Computed values

[HSE06 hybrid DFT] Si dangling bond (backed by two Ge and one Si) with N in place of the Si near the interface of HfO2/SiO2 on Si0.75Ge0.25(001) strained to Si, 0.6 Å into the Si0.75Ge0.25 from interface 4, lower (001) face of Si0.75Ge0.25 against SiO2 (remark: one site in one model; not checked against measurements): passivation reaction energy (negative if exothermic) exchanging atoms with N2 molecules and Si (Fermi level at mid-gap of Si0.75Ge0.25) = -0.48 eV
[r2SCAN meta-GGA] N substituting for the Si atom at a dangling-bond site (three Si back bonds) near the Al2O3/Si(001) interface, 0.6 Å deep in Si, interface 2, bottom Si(001)/Al2O3 interface (remark: one site in one model; not checked against measurements): passivation reaction energy (negative if exothermic) exchanging atoms with N2 molecules and Si (Fermi level at mid-gap of Si) = -0.98 eV